Simulation summary

Li₂Mn(HPO₄)(PO₄) (P2₁, monoclinic) was studied in HSE06 hybrid DFT, where its maximum magnitude of the atomic-sphere moment μ(Mn) equals 3.34 μ_B.